Calculated properties

| Crystal | Theory | Remark | Result |
|---|---|---|---|
| chemisorbed O on 1 ML Mo/Re(0001) | PET-MAD (a learned potential) | - | adsorption energy E<sub>ads</sub> of O at 1/4 monolayer -5.78 eV; E<sub>ads</sub>(O) from 1/4 to 1/2 ML -5.04 eV; incremental adsorption energy of O from 1/2 to 1 ML coverage -4.56 eV; perpendicular O vibrational frequency at 1/4 ML 542 cm^-1 |
| P_Si at the a-Ti<sub>0.33</sub>Si<sub>0.67</sub>/Si contact (plane 3, site 1, 4 Si neighbours, sample 4) | r²SCAN (VASP, relaxed, k points: 4) | - | segregation energy with respect to a bulk site -0.629 eV; n-SBH change -0.710 eV; volume change on adding the dopant -3.34 Å^3 |
| a Σ5(210) grain boundary in Cu with C in hole 1 and O for its roomy atom and its tight atom taken out | PET-MAD (a learned potential) | - | grain boundary segregation energy per defect -1.02 eV; grain boundary energy -1.14 J m⁻²; excess volume per unit area 2.16 Å |
| Ge hopping along Si¹⁺-O-C(for Si²⁺) at a Si(110)/SiO2 interface, model A (across 10: Si-O-Si 139°) at +3.0% strain | PET-MAD (a learned potential) | - | net energy change on hopping -1.29 eV; migration barrier 1.35 eV |
| chemisorbed O on 1 ML Ni/Co(0001) | the mean of r²SCAN and BEEF-vdW | - | adsorption energy E<sub>ads</sub> of O at 1/4 monolayer -2.15 eV; incremental adsorption energy of O from 1/2 to 1 ML coverage 0.286 eV; change in work function at a coverage of 1/4 monolayer 1.02 eV; perpendicular O vibrational frequency at 1/4 ML 496 cm^-1; energy to exchange the top two layers with adsorbed oxygen -0.12 eV atom⁻¹ |
| Σ9(114) grain boundary in Mo with S at interstitial site 1, C at interstitial site 3 and S at the tight substitutional site | PET-MAD (a learned potential) | - | grain boundary segregation energy per defect -1.79 eV; excess volume per unit area 1.49 Å |
| oxygen adsorbed on a single atomic layer of rhodium over iridium on silver (111) subjected to +2% strain | BEEF-vdW (Quantum ESPRESSO) | may be unconverged | change in work function at a coverage of 1/4 monolayer 0.00 eV |
| F hopping along Si⁰-Si³⁺-O at a thick Si(001)/SiO2 interface, model H (entry 22: Si-Si 2.42 Å, Si-O-Si 142°) | HSE06 hybrid DFT | - | defect formation energy relative to the atom in c-Si -1.73 eV; net energy change on hopping -0.0639 eV; migration barrier 2.63 eV |
| O2 on a monolayer of Os on Re(0001) at -4.9% strain, with oxygen at 1/2 ML | PET-MAD (a learned potential) | - | barrier to O<sub>2</sub> dissociation 0.00 eV; O<sub>2</sub> dissociative adsorption energy E<sub>ads</sub> -4.92 eV |
| Sb_Si defect coordinated to 3 Ge and 1 Si at site 1 in plane 5 of Si<sub>0.5</sub>Ge<sub>0.5</sub>/a-Ti<sub>0.50</sub>(Si,Ge)0.50 junction sample 13 | a tunnelling model on r²SCAN (VASP, relaxed) | - | log10 of the specific contact resistivity in Ω·cm² -9.52 |
| chemisorbed O on 1 ML Pt/Ir(111) | HSE06 (our DFT code, free layers: 2, k points: 12, layers: 4, vacuum ang: 18) | - | adsorption energy E<sub>ads</sub> of O at 1/4 monolayer -0.453 eV; E<sub>ads</sub>(O) from 1/4 to 1/2 ML -0.0152 eV; incremental adsorption energy of O from 1/2 to 1 ML coverage 1.35 eV; change in work function at a coverage of 1/4 monolayer 0.50 eV |
| a Σ3(111) grain boundary in Cu with S for its roomy atom and its tight atom taken out, in a 6-fold cell | PET-MAD (a learned potential) | - | grain boundary segregation energy per defect -0.172 eV; grain boundary energy 0.436 J m⁻²; excess volume per unit area 0.662 Å |
| Sb dopant occupying Si site 4 in plane 2 of an amorphous Ti<sub>0.50</sub>Si<sub>0.50</sub> contact to Si (1 Ti and 4 Si nearest neighbors, sample 15) | a tunnelling model on HSE06 with spin–orbit coupling | - | log10 of the specific contact resistivity in Ω·cm² -9.16 |
| (21-30)-plane grain boundary in elemental Ru | LDA (CP2K, unrelaxed, basis: double-ζ polarised) | - | specific GB resistivity γ 0.6006 fΩ m² |
| B_Si at the a-Ti<sub>0.50</sub>Si<sub>0.50</sub>/Si contact (plane 3, site 2, 4 Si neighbours, sample 22) | r²SCAN (VASP, relaxed) | - | segregation energy with respect to a bulk site -0.377 eV; n-SBH change 0.624 eV; volume change on adding the dopant -10.3 Å^3 |
| second variant of the (10-14) ruthenium grain boundary with the host atom at the small-volume site replaced by carbon | PET-MAD (a learned potential) | - | grain boundary segregation energy per defect -0.852 eV; grain boundary energy 1.10 J m⁻²; excess volume per unit area 0.332 Å |
| C-doped Cu Σ3(110) twist GB (interstitial site 1) | r2SCAN meta-GGA | - | grain boundary segregation energy per defect -0.597 eV; grain boundary energy 0.469 J m⁻²; excess volume per unit area 0.361 Å; specific GB resistivity γ 0.5075 fΩ m² |
| H hop along O–Al–O (Al for Si⁴⁺, a-SiO<sub>2</sub>, model A, around site 12, θ(Si–O–Si) = 123°, 154°) | PET-MAD (a learned potential) | - | net energy change on hopping 0.372 eV; migration barrier 0.782 eV |
| O/Ir(111) | r²SCAN (our DFT code, free layers: 2, k points: 12, layers: 4) | - | adsorption energy E<sub>ads</sub> of O at 1/4 monolayer -1.76 eV; E<sub>ads</sub>(O) from 1/4 to 1/2 ML -1.48 eV; incremental adsorption energy of O from 1/2 to 1 ML coverage -0.527 eV; perpendicular O vibrational frequency at 1/4 ML 491 cm^-1 |
| Ga_Si at the a-Ti<sub>0.50</sub>Si<sub>0.50</sub>/Si contact (plane 3, site 1, 4 Si neighbours, sample 2) | r²SCAN (VASP, relaxed) | - | segregation energy with respect to a bulk site -1.00 eV; n-SBH change 0.230 eV; volume change on adding the dopant -0.584 Å^3 |
| second variant of the Σ17(530) grain boundary in tungsten with boron occupying interstice 1 and carbon occupying interstice 2 | r2SCAN meta-GGA | - | grain boundary segregation energy per defect -3.72 eV; grain boundary energy -1.21 J m⁻²; excess volume per unit area 0.488 Å; specific GB resistivity γ 1.292 fΩ m² |
| H hopping along O-Si⁴⁺-O at a thick rough Si(001)/SiO2 interface, model A (around 21: Si-O-Si 136° and 142°) at -1.5% strain | PET-MAD (a learned potential) | - | defect formation energy relative to the atom in c-Si -0.0806 eV; migration barrier 1.23 eV |
| O2 on a monolayer of Pd on Pt(111), with oxygen at 1/2 ML | PET-MAD (a learned potential) | - | barrier to O<sub>2</sub> dissociation 0.00 eV; O<sub>2</sub> dissociative adsorption energy E<sub>ads</sub> -1.42 eV |
| +8%-strained platinum (111) surface with adsorbed O atoms | BEEF-vdW (VASP) | - | adsorption energy E<sub>ads</sub> of O at 1/4 monolayer -1.57 eV; E<sub>ads</sub>(O) from 1/4 to 1/2 ML -1.19 eV; incremental adsorption energy of O from 1/2 to 1 ML coverage -0.576 eV; change in work function at a coverage of 1/4 monolayer 0.19 eV; perpendicular O vibrational frequency at 1/4 ML 320 cm^-1 |
| N migration along the Si⁰–Si³⁺–S path (S substituting for O) at the Si(110)/SiO<sub>2</sub> interface (model A, entry 43, Si–Si bond length 2.37 Å, Si–O–Si bond angle 145°) under -1.2% strain | PET-MAD (a learned potential) | - | net energy change on hopping 1.78 eV; migration barrier 2.51 eV |
| In for Si in the film (site 10, with 4 Ti and 3 Si as neighbours) at a contact of amorphous Ti0.50Si0.50 on Si, wide sample 10 | a tunnelling model on HSE06 with spin–orbit coupling | - | log10 of the specific contact resistivity in Ω·cm² -8.51 |
| Ge hopping along Ge(for Si³⁺)-O-Si⁴⁺ at a Si(110)/SiO2 interface, model G (across 7: Si-O-Si 130°) at -4.0% strain | PET-MAD (a learned potential) | - | defect formation energy relative to the atom in c-Si 1.80 eV; net energy change on hopping 1.51 eV |
| C-doped a-Ti<sub>0.50</sub>(Si,Ge)0.50/Si<sub>0.5</sub>Ge<sub>0.5</sub> interface (sample 17, dopant on Si site 1 in layer 1, coordination 1 Ti + 1 Ge + 3 Si) | r²SCAN (VASP, relaxed) | - | segregation energy with respect to a bulk site -0.474 eV; n-SBH change 0.218 eV; volume change on adding the dopant -16.4 Å^3 |
| Σ11(113) grain boundary in iridium with oxygen occupying interstitial position 1 | LDA (SIESTA, unrelaxed, minimal basis) | - | specific GB resistivity γ 0.2424 fΩ m² |
| interstitial As in the amorphous film of an a-Ti<sub>0.33</sub>Si<sub>0.67</sub>/Si contact (site 1, coordinated by 3 Si, sample 3) | PET-MAD (a learned potential, unrelaxed) | - | segregation energy with respect to a bulk site 0.82 eV |
| Σ3(112) molybdenum grain boundary modeled in a 2-fold supercell with an interstitial carbon impurity at site 1 | r2SCAN meta-GGA | - | grain boundary segregation energy per defect -1.56 eV; excess volume per unit area 0.327 Å; specific GB resistivity γ 0.7852 fΩ m² |
| S migrating at the Si(001)–SiO<sub>2</sub> boundary (model A, entry #10, path Si⁰→Si²⁺→CH<sub>2</sub>, CH<sub>2</sub> on the O site, r(Si–Si) = 2.37 Å, θ(Si–O–Si) = 138°) | PET-MAD (a learned potential) | - | net energy change on hopping -0.0974 eV; migration barrier 2.45 eV |